r2SCAN gives S_i at the core of the undissociated screw dislocation in cubic Si (space group Fd3̄m, No. 227) (Burgers vector 1/2⟨110⟩, line along ⟨110⟩, core structure: glide set, reconstructed with a double period, one defect per 15.4 Å of line) a distance from S to its nearest atom (in the bulk, charge 0) of 2.10 Å, a Löwdin charge of S (in the bulk, charge 0) of -0.22 e and a relaxation volume (in the bulk, charge 0) of 18.8 Å³. PBEsol predicts that interstitial S at the 1/2⟨110⟩ edge dislocation in Al (space group Fm-3m) (Burgers vector 1/2⟨110⟩, line along ⟨112⟩, glide plane (111), one defect per 9.8 Å of line) has a distance from S to its nearest atom (at the core) of 2.34 Å, a Löwdin charge of S (at the core) of -0.07 e, a distance of its best site from the core's centre of 1.5 Å and an excess Voronoi volume of its best site in the clean core of 5.6 %.